Computed values

| compound | space group | method | result | experiment |
|---|---|---|---|---|
| rhombohedral Sb2Se3 | R-3m | revPBE+D3 | computed band gap 0.00 eV | Sb2Se3 (orthorhombic, Pnma): band gap = 1.2 eV |
| Zr2N | P42/mnm | DFT-PBE | density of states within about 0.2 eV of the Fermi energy 0.524 states/eV per atom | - |